## CaMgTi$_2$O$_6$ (space group R3), gallium-for-magnesium substitution, 1 of 4 replaced
hybrid DFT (HSE06) results
calculated widest gap near the Fermi level: 4.725 eV
calculated gap between filled and empty levels: 0.256 eV
net spin moment of the cell: 1 μB
largest spin moment on one atom: 0.156 μB